DFT results

formula	space group	functional	net magnetic moment μ [μ_B/atom]
YAl3O6	C2/c	r2SCAN meta-GGA	0.00
Ti$_{2}$Rh$_{5}$Sn	Pbam	r2SCAN meta-GGA	0.00